Calculated properties

Calculations on La2LuAlO6 (P21/c) (no spin) with r2SCAN yield a volume of 12.8 Å³/atom.
With r²SCAN+rVV10, we obtain for tetragonal BaCdTe2 (I4/mcm, #140) a magnetic moment of 0.00 μB/atom.
Calculations on rhombohedral La3Te2I2 (R-3m, #166) with r²SCAN+rVV10 yield a magnetic moment of 0.00 μB/atom.
With PBE, we obtain for SrEu2Ti2O7 (I4/mmm) a largest atomic moment of 6.45 μB, a magnetisation of 1.03 T, a size of the spin polarisation at Fermi level of 85 % and a lead of parallel spins over the best other order of 1 meV per magnetic atom.
Calculations on Hf2Zr3N6 (C2/m) (compare: mixture) with LDA against the same mixture yield an energy in LDA above the mixture of its competing phases of 32 meV per atom.
With HSE06, we obtain for tetragonal CsCuCl2 (I4/mcm, #140) a calculated least direct gap of 4.67 eV.
Calculations on monoclinic LiAgF4 (C2/m, #12) with AFQMC on cohesion (against r²SCAN) yield a correction by AFQMC to the cohesive energy of -0.17 eV per atom.
With HSE06, we obtain for LaAgTi2O6 (R32) a volume of 11.6 Å³/atom.
Calculations on hexagonal TiBeC (P-6m2, #187) with r2SCAN yield a volume of 8.6 Å³/atom.
Calculations on tetragonal LaRu4AlGe3 (I4mm, #107) with r2SCAN yield a shear modulus of 77.1 GPa and a Young's modulus of 199 GPa.
With r2SCAN, we obtain for Nb2N3 (Pnma) a formation energy of -1.13 eV/atom.
Calculations on cubic LiCuSe (F-43m, #216) with r2SCAN yield a volume of 16.3 Å³/atom.